Within r2SCAN+D4, BiZnO₂F [No. 99] is found to have a density ρ of 7.58 g/cm³ and an energy relative to the most stable decomposition products of 33 meV per atom.
Within r2SCAN+U+rVV10, Ti₄Ge₇MoF₃₂ [No. 1] is found to have a density ρ of 3.69 g/cm³ and an energy relative to the most stable decomposition products of 42 meV per atom.
CsSrRu₂Rh₂Ge₂As₂ [No. 115] was studied in r2SCAN meta-GGA, where its density ρ equals 7.02 g/cm³, its energy relative to the most stable decomposition products equals 11 meV per atom, its cohesive energy (E_coh) equals 4.63 eV/atom and its DOS at the Fermi level equals 0.35 per eV per atom.
La₄Ti₂₆N₃₉ [No. 12] was studied in r2SCAN meta-GGA, where its density ρ equals 4.57 g/cm³, its energy relative to the most stable decomposition products equals 38 meV per atom, its cohesive energy (E_coh) equals 6.35 eV/atom and its DOS at the Fermi level equals 0.15 per eV per atom.
Within r2SCAN meta-GGA, BaNi₂AsP [No. 107] is found to have a density ρ of 6.24 g/cm³, an energy relative to the most stable decomposition products of 66 meV per atom, a cohesive energy (E_coh) of 4.33 eV/atom and a DOS at the Fermi level of 0.69 per eV per atom.
InTi7NbSi15O48 [P1] was studied in r2SCANh, where its density ρ equals 3.37 g/cm³.
Within r2SCAN meta-GGA, CsSr₃Nb₄O₁₃ [No. 123] is found to have a density ρ of 5.27 g/cm³, an energy relative to the most stable decomposition products of -11 meV per atom, a cohesive energy (E_coh) of 6.36 eV/atom and a DOS at the Fermi level of 0.09 per eV per atom.
Within r2SCAN meta-GGA, TaVSiO₇ [No. 198] is found to have a density ρ of 3.95 g/cm³, an energy relative to the most stable decomposition products of 10 meV per atom and a cohesive energy (E_coh) of 6.60 eV/atom.
Within r2SCAN meta-GGA, Ba4Be4Ge19 [R3c] is found to have a density ρ of 5.54 g/cm³ and a cohesive energy (E_coh) of 3.86 eV/atom.
Within r2SCAN meta-GGA, MgAlVO₄ [No. 74] is found to have a density ρ of 3.92 g/cm³, an energy relative to the most stable decomposition products of 19 meV per atom and a cohesive energy (E_coh) of 6.04 eV/atom.
Ca3Mg5F16 [P21/c] was studied in r2SCAN+rVV10, where its density ρ equals 3.20 g/cm³, its energy relative to the most stable decomposition products equals 45 meV per atom and its cohesive energy (E_coh) equals 5.23 eV/atom.
Within r2SCAN+rVV10, NaHfTa₄Bi [No. 129] is found to have a density ρ of 12.40 g/cm³, an energy relative to the most stable decomposition products of 98 meV per atom, a cohesive energy (E_coh) of 6.31 eV/atom and a DOS at the Fermi level of 0.88 per eV per atom.
Ba₃Ru₄O₁₆ [No. 81] was studied in r2SCAN meta-GGA, where its density ρ equals 4.46 g/cm³, its cohesive energy (E_coh) equals 4.89 eV/atom and its DOS at the Fermi level equals 0.358 per eV per atom.
CoCuZnGa [No. 216] was studied in r2SCAN meta-GGA, where its density ρ equals 8.60 g/cm³, its energy relative to the most stable decomposition products equals 71 meV per atom, its cohesive energy (E_coh) equals 3.31 eV/atom and its DOS at the Fermi level equals 0.28 per eV per atom.
Within r2SCAN meta-GGA, TaPt [No. 123] is found to have a density ρ of 19.36 g/cm³, a cohesive energy (E_coh) of 7.51 eV/atom and a DOS at the Fermi level of 0.502 per eV per atom.
Within r2SCAN meta-GGA, RhAuIn3 [P3m1] is found to have a density ρ of 10.47 g/cm³, an energy relative to the most stable decomposition products of 10 meV per atom, a cohesive energy (E_coh) of 3.60 eV/atom and a DOS at the Fermi level of 0.24 per eV per atom.
Within r2SCAN meta-GGA, TaW3Si8 [P4/mmm] is found to have a density ρ of 9.69 g/cm³, an energy relative to the most stable decomposition products of 25 meV per atom, a cohesive energy (E_coh) of 6.09 eV/atom and a DOS at the Fermi level of 0.24 per eV per atom.
Within r2SCAN meta-GGA, Fe7Pd3 [P4/mmm] is found to have a density ρ of 8.96 g/cm³, an energy relative to the most stable decomposition products of 72 meV per atom, a cohesive energy (E_coh) of 4.51 eV/atom and a DOS at the Fermi level of 0.72 per eV per atom.
Ta₃Ag₂Au₂ [No. 139] was studied in r2SCAN meta-GGA, where its density ρ equals 15.63 g/cm³, its cohesive energy (E_coh) equals 5.28 eV/atom and its DOS at the Fermi level equals 0.493 per eV per atom.
IrCuGe₂ [No. 26] was studied in r2SCAN meta-GGA, where its density ρ equals 10.95 g/cm³, its cohesive energy (E_coh) equals 4.80 eV/atom and its DOS at the Fermi level equals 0.299 per eV per atom.
Within r2SCAN+D4, FrLiAl₄Sb₂Te₄ [No. 1] is found to have a density ρ of 4.72 g/cm³ and an energy relative to the most stable decomposition products of 31 meV per atom.
Mn₄Pd₂Ge₃ [No. 38] was studied in r2SCAN meta-GGA, where its density ρ equals 7.75 g/cm³, its cohesive energy (E_coh) equals 3.96 eV/atom and its DOS at the Fermi level equals 0.452 per eV per atom.
Within r2SCAN meta-GGA, NiIrGe₂ [No. 12] is found to have a density ρ of 11.18 g/cm³, an energy relative to the most stable decomposition products of 94 meV per atom, a cohesive energy (E_coh) of 5.15 eV/atom and a DOS at the Fermi level of 0.39 per eV per atom.
Within r2SCAN meta-GGA, Ag₃NbS₄ [No. 215] is found to have a density ρ of 4.08 g/cm³, an energy relative to the most stable decomposition products of -20 meV per atom and a cohesive energy (E_coh) of 3.92 eV/atom.
SrNi₄B [No. 191] was studied in r2SCAN meta-GGA, where its density ρ equals 7.15 g/cm³, its energy relative to the most stable decomposition products equals 33 meV per atom, its cohesive energy (E_coh) equals 4.60 eV/atom and its DOS at the Fermi level equals 0.50 per eV per atom.
Heusler Co₂TiAl was studied in r2SCAN meta-GGA, where its density ρ equals 6.49 g/cm³, its energy relative to the most stable decomposition products equals -81 meV per atom, its cohesive energy (E_coh) equals 5.04 eV/atom and its DOS at the Fermi level equals 0.25 per eV per atom.
c-BN was studied in r2SCAN meta-GGA, where its density ρ equals 3.50 g/cm³, its energy relative to the most stable decomposition products equals 59 meV per atom and its cohesive energy (E_coh) equals 6.81 eV/atom. Experimentally, BN (F-43m) has a density of 3.45 g/cm³ (zincblende, 298 K) and a cohesive energy of 309 kcal/mol (cubic, four-coordinate structure).
MoO₃ [No. 185] was studied in r2SCAN meta-GGA, where its density ρ equals 3.91 g/cm³, its energy relative to the most stable decomposition products equals 9 meV per atom and its cohesive energy (E_coh) equals 5.60 eV/atom. Experimentally, MoO3 (Pnma) has a density of 4.696 g/cm³ (299 K). Experimentally, MoO3 (orthorhombic, Pnma) has a cohesive energy of 2136 kJ/mol (atomization energy at 0 K).
Rb₈Hg₂In₅VTe₁₆ [No. 111] was studied in r2SCAN+rVV10, where its density ρ equals 5.48 g/cm³, its energy relative to the most stable decomposition products equals 38 meV per atom and its cohesive energy (E_coh) equals 2.87 eV/atom.
Within r2SCAN meta-GGA, Pd4Sn [I4/m] is found to have a density ρ of 11.47 g/cm³, an energy relative to the most stable decomposition products of 2 meV per atom, a cohesive energy (E_coh) of 4.34 eV/atom and a DOS at the Fermi level of 0.44 per eV per atom.
Within r2SCAN+rVV10, Cs₃Bi₅O₉ [No. 157] is found to have a density ρ of 5.37 g/cm³, an energy relative to the most stable decomposition products of 137 meV per atom and a cohesive energy (E_coh) of 3.73 eV/atom.
CdInGaGeN4 [I-4] was studied in r2SCAN meta-GGA, where its density ρ equals 6.70 g/cm³, its energy relative to the most stable decomposition products equals 36 meV per atom and its cohesive energy (E_coh) equals 3.87 eV/atom.